Calculated properties

Crystal  Symmetry  Case  Theory  Frequency of the lowest Γ-point optical mode (negative values denote imaginary frequencies) [1/cm]
wurtzite MgO  -  +0.8% uniaxial strain along [0001]  rigid-ion Morse (force field)  155.9
AlN₃Sc₂  I4/mmm  -  r2SCAN  43.71
hcp Ru  -  -3.6% biaxial strain in the (11-20) plane, other dimensions held  MACE-MPA-0 (machine-learned potential)  214.5
chalcopyrite CuInSe₂  -  +1.5% biaxial strain in the (001) plane  PBEsol  56.64